Simulation summary

Cs4CaCr3I12 (#204) (transition: Curie) was studied in PBE force theorem, mean field, where its mean-field Curie temperature by the force theorem equals 405 K.
Within PBE force theorem, mean field, Sc2HfFe6 (#74) (transition: Curie) is found to have a mean-field Curie temperature by the force theorem of 1272 K.
Re3Fe (P63/mmc) (transition: Curie) was studied in PBE force theorem, mean field, where its mean-field Curie temperature by the force theorem equals 406 K.
Within PBE force theorem, mean field, full-Heusler Co2TiSi (transition: Curie) is found to have a mean-field Curie temperature by the force theorem of 570 K.
Within PBE force theorem, mean field, MnFeCo3 (#160) (transition: Curie) is found to have a mean-field Curie temperature by the force theorem of 1828 K.
CrGeO4 (#88) (transition: Curie) was studied in PBE force theorem, mean field, where its mean-field Curie temperature by the force theorem equals 394 K.
Within PBE force theorem, mean field, Co8H (#225) (transition: Curie) is found to have a mean-field Curie temperature by the force theorem of 1495 K.
Within PBE force theorem, mean field, Co3Ni (P63/mmc) (transition: Curie) is found to have a mean-field Curie temperature by the force theorem of 1676 K.
Within PBE force theorem, mean field, NbCo4Pt5 (#47) (transition: Curie) is found to have a mean-field Curie temperature by the force theorem of 1277 K.
Within PBE force theorem, mean field, L12 Fe3Pt (#221) (transition: Curie) is found to have a mean-field Curie temperature by the force theorem of 972 K.
TiFe4Co5 (#83) (transition: Curie) was studied in PBE force theorem, mean field, where its mean-field Curie temperature by the force theorem equals 1893 K.
YMn2Co3 (P6/mmm) (transition: Curie) was studied in PBE force theorem, mean field, where its mean-field Curie temperature by the force theorem equals 835 K.
Within PBE force theorem, mean field, full-Heusler Ni2MnSn (transition: Curie) is found to have a mean-field Curie temperature by the force theorem of 420 K.
Sr2CrRuO6 (R-3) (transition: Curie) was studied in PBE force theorem, mean field, where its mean-field Curie temperature by the force theorem equals 819 K.
Within PBE force theorem, mean field, Co6P (P4/mmm) (transition: Curie) is found to have a mean-field Curie temperature by the force theorem of 1106 K.
Within PBE force theorem, mean field, Mn2Ni6H (Fm-3m) (transition: Curie) is found to have a mean-field Curie temperature by the force theorem of 1073 K.
CrTiO3 (#161) (transition: Curie) was studied in PBE force theorem, mean field, where its mean-field Curie temperature by the force theorem equals 560 K.
Within PBE force theorem, mean field, Mn2Ni4GaGe (#166) (transition: Curie) is found to have a mean-field Curie temperature by the force theorem of 571 K.
Within PBE force theorem, mean field, Mn3RhIr4 (#65) (transition: Curie) is found to have a mean-field Curie temperature by the force theorem of 1009 K.
Mn2Co3NiGe2 (#115) (transition: Curie) was studied in PBE force theorem, mean field, where its mean-field Curie temperature by the force theorem equals 1115 K.
Within PBE force theorem, mean field, Co2NiPt (#123) (transition: Curie) is found to have a mean-field Curie temperature by the force theorem of 1300 K.
Within PBE force theorem, mean field, LaFeNi4 (#65) (transition: Curie) is found to have a mean-field Curie temperature by the force theorem of 734 K.
Within PBE force theorem, mean field, Mn3Ni8Sb5 (Pm-3m) (transition: Curie) is found to have a mean-field Curie temperature by the force theorem of 336 K.
Within PBE force theorem, mean field, Hf2MnFe3 (#194) (transition: Curie) is found to have a mean-field Curie temperature by the force theorem of 1027 K.
Within PBE force theorem, mean field, Heusler Co2VSi (transition: Curie) is found to have a mean-field Curie temperature by the force theorem of 489 K.